At the LDA level, a nanosheet of ordered GaTe0.5S0.5 shows an a of 3.789 angstrom, a mean nearest-neighbor separation of 2.444 angstrom, a vertical height h between the lowest and highest atoms of 4.748 angstrom and an average nearest-neighbor distance around Te (CN = 3) of 2.579 angstrom.